crystal, space group, case, theory, remark, result
the reaction CHCHCO* → CHCHC* + O* on Ir(100), -, -, harmonic transition-state theory on r2SCAN+rVV10//rev-vdW-DF2, the same calculation in rev-vdW-DF2 missed its lab check on barriers, "log10 of the forward rate constant in s⁻¹ (200 °C) 2.5; log10 of the forward rate constant in s⁻¹ (300 °C) 4.2; log10 of the forward rate constant in s⁻¹ (400 °C) 5.3; log10 of the backward rate constant in s⁻¹ (300 °C, per site at unit coverages) 5.2"
diamond cubic silicon, Fd-3m, "defect pair of S at a substitutional site and Au at a substitutional site, net spin 1 μB at charge 0 and 0 μB at charge -1", r²SCAN, "such barriers missed their lab check, and real ones can be far lower", classical capture barrier from the configuration-coordinate curves (electron capture at charge 0) 0.03 eV
W(NtBu)2(NMe2)2 adsorbed on bare wurtzite ZnO(10-10), -, "coverage 0.54 per nm², intact", r2SCAN+rVV10, -, shortest bond from adsorbate W to surface O 2.11 Å; shortest bond from adsorbate N to surface Zn 1.99 Å; largest change in W-N bond length on adsorption 0.235 Å; largest change in C-N bond length on adsorption 0.030 Å
the reaction SiHCl3* → SiHCl2* + Cl* on Si-terminated NiSi2(111) precovered with 5.2 CH2CHCH2 per nm², -, 1.15 nm² cell, RPBE//rev-vdW-DF2, "the surface itself rearranges; the layer has a lower arrangement that the search missed; the search may have missed a lower arrangement of the layer; the barrier may be too low, as DFT didn't follow the whole path; the reactant is unbound in this method, so this means little", activation barrier from the adsorbed reactant 2.98 eV
2H-aluminum nitride, -, "substitutional Mo impurity at the Al site, charge 0, spin 1/2, about Cs symmetry, nucleus: Al with 4 N at 1.87 to 1.91 Å, 2.84 Å from the atom with the most spin, mean of 2 alike", HSE, the ground state is unsure; the isotropic part lacks core polarization, principal ²⁷Al hyperfine value (smallest in size) 16.6 MHz; principal ²⁷Al hyperfine value (middle in size) 17.9 MHz; principal ²⁷Al hyperfine value (largest in size) 19.7 MHz
gaseous ZnCl(OCH2CF3), -, "name: chloro(2,2,2-trifluoroethoxo)zinc", binary-encounter-Bethe (BEB) theory on G0W0 levels//ωB97X-D3(BJ), not checked against measurements, "electron-impact ionization rate coefficient (Maxwellian electrons, kT = 2 eV) 1.6e-16 m³/s; electron-impact ionization rate coefficient (Maxwellian electrons, kT = 3 eV) 1.6e-15 m³/s; electron-impact ionization rate coefficient (Maxwellian electrons, kT = 5 eV) 1.3e-14 m³/s; electron-impact ionization rate coefficient (Maxwellian electrons, kT = 10 eV) 7.8e-14 m³/s"
a-GaZnO (Ga:Zn = 2:1), -, "Zn atom (bonded to 4 O; 3.74 Å from the defect) at interstitial H (charge +1; as a hydroxyl; nearest metals Ga at 2.4 Å, Zn at 2.5 Å, Ga at 2.6 Å, Ga at 3.0 Å and Ga at 3.1 Å)", HSE06 on r2SCAN geometries, "such values missed their lab check; a learned potential made the glass; the sign means little, as η is near 1", quadrupole coupling C_Q of ⁶⁷Zn 11.2 MHz
reaction CoCp(CO)2* → Co(cyclo[CCHCHCHCH])(CO)2* + H* on Co/Si-terminated CoSi(100) precovered with 14.1 Si per nm², -, 1.56 nm² cell, optB88-vdW//rev-vdW-DF2, "the same calculation in rev-vdW-DF2 missed its lab check on clean surfaces' barriers; the barrier may be too high, as the path starts above the reactants' lowest state; the surface itself rearranges", energy of the transition state relative to the gas-phase reactant 0.02 eV